[r2SCAN+rVV10] V2TaZrSe6 [P2_1/m, no. 11]: density = 6.79 g/cm³, cohesive energy = 5.14 eV/atom, states at Fermi level = 0.266 per eV per atom
[r2SCAN+U+rVV10] Co2Sb2O5 [Pmn21]: largest atomic moment = 2.51 μB, magnetisation = 0.00 T, lead of parallel spins over the best other order = -36 meV per magnetic atom
[r²SCAN] Sr3Mo2Al3 [Cmcm] (remark: the magnetic order is undecided): largest atomic moment = 0.07 μB, magnetisation = 0.02 T, size of the spin polarisation at Fermi level = 16 %
[r²SCAN] V3Nb2Sb4 [C2/m, no. 12]: formation energy = -0.25 eV per atom
[G0W0 with the Bethe-Salpeter equation (from r2SCAN)] Al4Be5KB11O28 [P2, no. 3]: calculated optical gap by G0W0 and the Bethe-Salpeter equation = 9.44 eV, energy of the lowest direct exciton by G0W0 and the Bethe-Salpeter equation = 9.46 eV, calculated binding energy of the exciton that the optical gap counts = 0.81 eV
[r²SCAN] Si2O3F2(11-22) surface [P6mm, no. 183]: surface energy = 0.87 J/m²
[r²SCAN] Mn3Dy2Si5 [P4/mnc, no. 128] (remark: 4f moments left out; the magnetic order is undecided): magnetic moment = 0.17 μB per atom
[r²SCAN] Sc2MoN4 [Fd-3m]: formation energy = -1.32 eV per atom
[r2SCAN+rVV10] RuBiLaO5 [P-1, no. 2]: formation energy = -2.08 eV per atom
[PET-MAD, harmonic, on a structure that the potential relaxed and DFT didn't] YGeO3 [C2/m]: lowest optical phonon at Γ (negative if imaginary) by a learned potential = 101 cm⁻¹, highest phonon at Γ without the LO shift by a learned potential = 782 cm⁻¹, lowest phonon among the waves that double the cell (negative if imaginary) by a learned potential = 49 cm⁻¹, most imaginary phonon (negative, or 0 if there is none) by a learned potential = 0 cm⁻¹, top of the phonon spectrum by a learned potential = 826 cm⁻¹, mean phonon frequency by a learned potential = 344 cm⁻¹
[r²SCAN] WIrAg2O6 [P2_1/m, no. 11]: volume = 13.3 Å³ per atom
[r²SCAN] GaFe3Ti2 [P6_3/mmc, no. 194]: shear modulus = 85 GPa, Young's modulus = 212 GPa
[r²SCAN] InBa2F7 [C2/c, no. 15]: volume = 16.5 Å³ per atom
[r²SCAN] cubic silicon pyrophosphate [Pa-3, no. 205]: shear modulus = 75 GPa, Young's modulus = 192 GPa
[r2SCAN+rVV10] SbAs [P2/m]: bulk modulus = 37 GPa
[r²SCAN] bismuth niobate [C2/c, no. 15]: formation energy = -2.29 eV per atom
[r²SCAN] WIn4O5 [P4/nmm, no. 129]: volume = 17.7 Å³ per atom
[r²SCAN] CoSr2Se4 [Pc, no. 7]: magnetic moment = 0.02 μB per atom
[r²SCAN] Sr7Ga4HfTa4O24 [P1]: magnetic moment = 0.00 μB per atom
[r²SCAN] TaCoRu2 [P4/mmm]: density = 12.90 g/cm³, energy above competing phases = 131 meV/atom, cohesive energy = 6.46 eV/atom, states at Fermi level = 0.83 per eV per atom
[r2SCAN+U] Zn2CoF6 [C2]: largest atomic moment = 2.63 μB, magnetisation = 0.00 T, lead of parallel spins over the best other order = -17 meV per magnetic atom
[r2SCAN+U+rVV10] VCrF7 [P-1, no. 2]: density = 3.72 g/cm³, energy above competing phases = 6 meV/atom
[r²SCAN] Li2Cu4AlAsCl [P4/nmm]: calculated band gap = 0.00 eV
[r2SCAN+rVV10] TlFeO2 [P21]: bulk modulus = 34 GPa
[r2SCAN+U] CoCuCsF6 [C2/c, no. 15]: largest atomic moment = 3.05 μB, magnetisation = 0.00 T, lead of parallel spins over the best other order = -33 meV per magnetic atom
[r²SCAN] BeMgSiC2 [P3m1, no. 156]: formation energy = -0.15 eV per atom
[r2SCAN+rVV10] Bi2Au4S [Cmcm, no. 63]: formation energy = 0.01 eV per atom
[r2SCAN+rVV10] BiMg3As2P [Pnma, no. 62]: calculated band gap = 0.85 eV
[r2SCAN+rVV10] ZrScO2N [Ibca, no. 73]: density = 4.86 g/cm³, energy above competing phases = 40 meV/atom, cohesive energy = 7.29 eV/atom
[HSE06] VMgO2 [R-3m, no. 166]: formation energy = -2.65 eV per atom
[r2SCAN+DMFT at 600 K with a fixed double counting] Pr4Mn8GeSi3C4 [P4mm] (remark: 4f levels left out): magnetic ions' share of the states at the poorer edge of the gap by DMFT, taken as 0 if there is no gap or a wide band sets it = 0.00 %
[r2SCAN+rVV10] BiSbOSeS(001) surface [P4/nmm, no. 129]: surface energy = 0.26 J/m²